Simulation summary

- BaMg2O3 in Immm, (100) surface, 7.1 Å film: rigid-ion Morse (force field) surface energy 1.32 J m⁻²
- Ga2GeO5 in Pnnm, Ge-site Fe (Fe_Ge), 1 in 4: DFT-PBEsol total spin moment per cell 4 μ_B, largest local spin magnetic moment μ_spin 2.837 μ_B